DFT results

Crystal & Symmetry & Method & Remark & Result \\
\hline
Cs2GeP2 & Ibam & r2SCAN+rVV10 & - & Cs-site V$_{zz}$ -6.87 ×10²¹ V/m²; cesium electric field gradient (EFG) asymmetry parameter 0.99; modulus of the cesium nuclear quadrupole coupling e²Qq/h 0.570 MHz; max. NQR freq. (Cs) 0.109 MHz; Ge-site V$_{zz}$ -1.64 ×10²¹ V/m²; germanium electric field gradient (EFG) asymmetry parameter 0.39 \\
Sc6IrAu5 & Cmmm & r2SCAN meta-GGA & - & optical reflectivity R at 450 nm 26 %; optical reflectivity R at 550 nm 35 %; optical reflectivity R at 633 nm 52 %; optical reflectivity R at 650 nm 54 % \\
CdZnTeSe & Cc & HSE06 hybrid DFT & - & calculated lowest direct bandgap 1.77 eV; calculated E$_{gap}$ with SO coupling 1.58 eV; calculated smallest direct gap including spin–orbit coupling (SOC) 1.58 eV \\
K$_{4}$Ag$_{3}$Br$_{10}$ & I4/mmm & r2SCAN+rVV10 & - & real permittivity ε′ at 633 nm 0.18; absorptive part ε$_{2}$ of the complex permittivity for 633 nm light 1.3 \\
Ca6N3I2Br & P-3m1 & r2SCAN meta-GGA & - & formation energy -1.46 eV atom⁻¹ \\
GdNiAl$_{4}$Ge$_{2}$ & R-3m & r2SCAN meta-GGA & - & formation energy -0.55 eV atom⁻¹ \\
YbTiF$_{6}$ & P-1 & r2SCAN+U & - & formation energy -3.91 eV atom⁻¹ \\
CaNb2O6 & Pbcn & GW (G0W0@r2SCAN) & - & calculated band gap E$_{g}$ 5.79 eV \\
MnPd6Pt5 & Cmmm & r2SCAN meta-GGA & metallic, and in good metals electrons carry most of the heat & B/G 3.23; speed of sound (longitudinal) 4.40 km s⁻¹; shear sound velocity 2.06 km s⁻¹; mean acoustic wave velocity 2.32 km s⁻¹; Debye temperature 280 K; κ$_{min}$ 0.78 W m⁻¹ K⁻¹ \\
Na$_{2}$Ti(OH)$_{6}$ & R-3 & r2SCAN+rVV10 & - & avg. Bader vol. (Na) 7.9 Å³; avg. Bader vol. (Ti) 6.8 Å³; avg. Bader vol. (O) 15.8 Å³; avg. Bader vol. (H) 2.3 Å³ \\
Sr8Pd2Au & C2/m & r2SCAN meta-GGA & - & atomic volume 41.8 Å³/atom \\
Hf$_{2}$Ir$_{2}$Sn & P4/mbm & r2SCAN meta-GGA & - & g(E$_{F}$) 0.15 per eV per atom \\
U$_{3}$NiRu$_{2}$Al$_{3}$ & P-62m & r2SCAN meta-GGA & - & first-neighbor distance r(Ni–Al) 2.54 Å; first-neighbor distance r(Ru–Al) 2.72 Å; first-neighbor distance r(U–Ru) 2.86 Å \\
AcVO$_{4}$ & I4$_{1}$/amd & HSE06 hybrid DFT & - & calculated band gap E$_{g}$ 4.67 eV \\
MgGa$_{4}$Sn & P-1 & r2SCAN meta-GGA & - & plasma frequency 5.27 eV; rms band velocity at the Fermi level 8.56 ×10⁵ m/s; λ × ρ$_{0}$ 16.3 ×10⁻¹⁶ Ω m²; plasma frequency along the direction where it is lowest 4.48 eV; largest principal value of ω$_{p}$ 6.12 eV; product of resistivity and electron mean free path along the most favourable axis 12.8 ×10⁻¹⁶ Ω m² \\
CsMg$_{2}$P$_{3}$O$_{10}$ & Pbcn & r2SCAN shifted to the HSE06 gap & - & n$_{a}$(589 nm) 1.55; index of refraction along b at a wavelength of 589 nm 1.55; index of refraction along c at a wavelength of 589 nm 1.54 \\